Calculated properties

With DFT-r2SCAN, we obtain for BaAlGeH in P3m1 a net magnetic moment μ of 0.0 Bohr magnetons per atom.